Simulation summary

At the LAK on r2SCAN geometries level, a Ga atom (bonded to 4 O; 3.07 Å from the defect) at an O vacancy holding two H (charge +2; as one H on metal and a hydroxyl; the missing O was bonded to 1 Ga and 3 Zn; nearest metals Ga at 1.7 Å, Zn at 2.1 Å, Zn at 2.2 Å, Zn at 2.7 Å and Ga at 3.0 Å) in non-crystalline In–Ga–Zn oxide with [In]:[Ga]:[Zn] = 1:3:2 (remark: such values missed their lab check; a learned potential made the glass; includes a lasting rearrangement of the glass; the sign means little, as η is near 1) shows a ⁷¹Ga NMR quadrupolar coupling parameter C_Q of 10.2 MHz.